Computed values

Q: What does PBEsol give for a nanosheet of HfS2Se2Sn (in the TiSnS2Se2 lattice)?
A: The E_vac − EF is 5.79 eV.

Task: estimate the PET-OMat-S (machine-learned potential) result for CsLaSi4 in #47.
Answer: compression modulus 35 GPa